compound, system, method, remark, shortest W–Cl bond length [Å], maximum W–Cl bond length [Å], shortest adsorbate–surface W–Ru distance [Å], longest W–Ru(surf) bond length [Å], height above the topmost non-hydrogen atom of the adsorbate-free surface [Å]
uncovered (0001) face of ruthenium, "W atom (in Cl4W; bonded to 4 Cl, and to 3 Ru of the surface) of the adsorbed product of the step WCl5 → WCl4* + Cl*, adsorbate coverage of 0.99 per nm²", r²SCAN+rVV10, the product may have lower forms, 2.29, 2.46, 2.31, 3.01, 2.1